Computed values

c-boron nitride, B-site Cu, charge 0, spin 1, about C2v symmetry, nucleus: B with 4 N at 1.54 to 1.57 Å, 2.59 Å from the atom with the most spin, mean of 2 alike by DD-PBE0 on HSE06 geometries => isotropic component of the boron-11 hyperfine interaction -4.32 MHz, dipolar hyperfine coupling T of ¹¹B (A∥ = a$_{iso}$ + 2T) 1.13 MHz, e²qQ/h for ¹¹B -0.19 MHz, Voronoi atomic spin population ρ 0.001 electrons